{"formula": "tetragonal LaRh2B2C", "sg": "No. 139", "xc": "DFT (r2SCAN)", "real permittivity ε′ at 633 nm": 5.4, "imaginary permittivity ε″ at 633 nm": 18}
{"formula": "monoclinic BaPt2BiSb", "sg": "No. 11", "xc": "r2SCAN+rVV10", "real permittivity ε′ at 633 nm": -3.3, "imaginary permittivity ε″ at 633 nm": 12}
{"formula": "orthorhombic V12RuSi3", "sg": "No. 47", "xc": "DFT (r2SCAN)", "real permittivity ε′ at 633 nm": -6.4, "imaginary permittivity ε″ at 633 nm": 30}
{"formula": "HfTi4Al", "sg": "Cmmm", "xc": "DFT (r2SCAN)", "real permittivity ε′ at 633 nm": -3.2, "imaginary permittivity ε″ at 633 nm": 22}
{"formula": "hexagonal HfCuGe", "sg": "No. 194", "xc": "DFT (r2SCAN)", "real permittivity ε′ at 633 nm": 1.0, "imaginary permittivity ε″ at 633 nm": 24}
{"formula": "tetragonal SrPd4Si4", "sg": "No. 87", "xc": "DFT (r2SCAN)", "real permittivity ε′ at 633 nm": 16, "imaginary permittivity ε″ at 633 nm": 16}
{"formula": "monoclinic Mg5Bi2", "sg": "No. 15", "xc": "r2SCAN+rVV10", "real permittivity ε′ at 633 nm": -6.8, "imaginary permittivity ε″ at 633 nm": 28}
{"formula": "monoclinic Y6SbSe5", "sg": "No. 12", "xc": "r2SCAN+rVV10", "real permittivity ε′ at 633 nm": -2.4, "imaginary permittivity ε″ at 633 nm": 2.3}